DFT results

compound	case	method	remark	d_min(Ti–Si), adsorbate Ti to surface Si [Å]	d_min(C–Si), adsorbate C to surface Si [Å]	r_max(Ti–C), adsorbate-internal bonds [Å]	longest intra-adsorbate C-C bond length [Å]
Ti(cyclo[CCHCHCHCHCH])(C6H6) adsorbed on Si-terminated C54-TiSi2(111) precovered with 15.4 Si per nm²	1.82 nm² cell	rev-vdW-DF2	the surface itself rearranges; the layer rearranges into a lower form than its reference; the layer is metastable	2.71	1.90	2.43	1.44